Calculated properties

With r²SCAN+rVV10, we obtain for a neutral Ga atom on Si's site in clean Si(001)-2×1 terminated by a monolayer of Sb (2.36 nm² simulation cell) a mean length of the Ga atom's bonds to the host (in the second atomic layer) of 2.54 Å, a mean length of the Ga atom's bonds to the host (in the third atomic layer (between the dimer rows)) of 2.42 Å, a mean length of the Ga atom's bonds to the host (in the fourth atomic layer (between the dimer rows)) of 2.41 Å, a mean length of the Ga atom's bonds to the host (in the fourth atomic layer (under a dimer row)) of 2.37 Å, a mean length of the Ga atom's bonds to the host (in the sixth atomic layer) of 2.38 Å and a mean length of the Ga atom's bonds to the host (in the ninth atomic layer) of 2.38 Å.
With r²SCAN on HSE06 geometries, we obtain for a defect pair of an interstitial H atom and a substitutional C impurity at the Al site (H_{i}–C_{Al}) in α-Al2O3 (charge -1, spin 1/2, about C1 symmetry, nucleus: Al with 6 O at 1.77 to 2.04 Å, 2.79 Å from the atom with the most spin) (remark: this charge is never the stable one; the isotropic part lacks core polarization) an isotropic ²⁷Al hyperfine coupling a of 28.5 MHz and an axial ²⁷Al hyperfine coupling b (A∥ = a + 2b) of 2.12 MHz.
With HSE06 on r²SCAN geometries, we obtain for an In atom (bonded to 4 O; 3.65 Å from the defect) at an O vacancy (charge 0; the missing O was bonded to 1 In, 2 Ga and 1 Zn; nearest metals In at 1.2 Å, Ga at 1.7 Å, Ga at 2.3 Å, Zn at 2.6 Å and In at 3.6 Å) in a-InGaZnO4 model prepared by cooling at 270 K/ps (remark: such values missed their lab check, which had only other elements; a learned potential made the glass) a quadrupole coupling C_Q of ¹¹⁵In of 209 MHz.
With r²SCAN+rVV10 + harmonic transition-state theory on rescaled r²SCAN geometries and vibrations, we obtain for O_{i} migration in tantalum nitride Ta2N (P-31m) (direction of minimum diffusion coefficient: [001]) (remark: not checked against measurements) a log10 of the diffusivity in m²/s (100 °C) of -34.2, a log10 of the diffusivity in m²/s (400 °C) of -21.7, a log10 of the diffusivity in m²/s (800 °C) of -15.9, an activation energy of diffusion (Arrhenius slope at 400 °C) of 2.07 eV and a log10 of the diffusion prefactor D0 in m²/s (400 °C) of -6.2.
Calculations on an O atom (neighbours Ga at 1.82 Å (which has 4 O), Zn at 1.96 Å (5 O), Ga at 2.01 Å (5 O), Zn at 2.28 Å (4 O); 3.37 Å from the defect) at interstitial H (charge -1; as H on metal; nearest metals In at 1.8 Å, Zn at 2.2 Å, Zn at 2.9 Å, Zn at 2.9 Å and Ga at 3.1 Å) in amorphous multicomponent oxide with In, Ga and Zn cations in a mole ratio of 1:3:2 with HSE06 on r²SCAN geometries (remark: such values missed their lab check; a learned potential made the glass; usually not the lowest form at this charge; includes a lasting rearrangement of the glass) yield a quadrupole coupling C_Q of ¹⁷O of 3.97 MHz and a field-gradient asymmetry η of 0.62.
With HSE06-D3(BJ)//r²SCAN+rVV10, we obtain for the reaction Hf(NEtMe)4 → HfC12H32N4(H)* (in which the surface's O-H bond parts, with what it took from the surface in brackets; Hf(NEtMe)4 = tetrakis(ethylmethylamido)hafnium) at a full inhibitor layer of acetylacetone (enol) (bound by Hacac + OH* → C5H7O2* + H2O; 3.3 per nm²), less one molecule per cell, on amorphous HfO2 with 6.7 OH per nm² (1.19 nm² cell) (remark: not checked against measurements; one patch of a glass that a learned potential made) a transition-state energy (relative to the separated reactants) of 0.16 eV and a shift of the transition-state energy by the inhibitor (inhibited less uninhibited surface, each at its best site) of 1.91 eV.
Calculations on ethylenediamine adsorbed on α-cristobalite SiO2(101) with 4.9 single silanols per nm² (coverage 0.61 per nm², intact) with ωB97M-V//r²SCAN+rVV10 (remark: the same calculation in r2SCAN+rVV10 missed its lab check) yield an adsorption energy (negative if bound) of -1.03 eV.
Calculations on an O atom (bonded to 2 Ga and 1 Zn at 1.84 to 1.93 Å) in non-crystalline Ga-Zn oxide of metal composition Ga:Zn = 2:1 (pristine structure from quench run 1) with r2SCAN (remark: such values missed their lab check; a learned potential made the glass) yield a quadrupole coupling C_Q of ¹⁷O of 5.40 MHz and a field-gradient asymmetry η of 0.24.
With HSE06, we obtain for an interstitial Mg atom (Mg_{i}) in diamond cubic Si (charge-state-specific ground-state geometry) an isotropic principal value of the elastic dipole (positive if it expands the crystal) (charge +1, Fermi level at the valence band top) of 7.5 eV.
Calculations on a surface Ru atom (bonded to 9 Ru, and to C of the adsorbate; level with the adsorbate-free surface's top heavy atom; one of 3 alike) beside the adsorbed product of the step Ru(dmbd)(CO)3 → Ru(dmbd)(CO)2* + CO* (dmbd = 2,3-dimethylbutadiene) on pristine ruthenium (0001) substrate (adsorbate coverage of 0.99 per nm²) with r²SCAN+rVV10 (remark: the product may have lower forms) yield a shortest bond length Ru-Ru of 2.57 Å, a longest bond length Ru-Ru of 2.82 Å and a bond length Ru-C (to the adsorbate) of 2.17 Å.
With PBE0-D3(BJ)/SMD//B3LYP-D4, we obtain for the cleavage of the Si–C bond by aqueous F⁻ in the Si(NH2)3-CH2SiH3 cluster model of SiCN (3 additional explicit water molecules, 1 M etchant, associative mechanism) (remark: this method missed its lab check) a Gibbs energy barrier at 25 °C (largest rise from the reactants or any minimum reached first) of 146.7 kJ/mol and a log10 of the Eyring rate per bond in s⁻¹ (25 °C, 1 mol/L of etchant) of -12.9.
With ωB97M-V/SMD//B3LYP-D4 with no outer waters, we obtain for the aqueous conversion of [Ga(HCO3)(OH)(H2O)4]⁺ (octahedral, singlet, ligand bound by 1 O, protonated at O) to [Ga(CO3)(H2O)4]⁺ (octahedral, singlet, ligand bound by 2 O) (balanced by liquid water; ligand, in any protonation state: carbonate) (remark: not checked against measurements) a standard Gibbs energy change at 25 °C of 12.0 kJ/mol.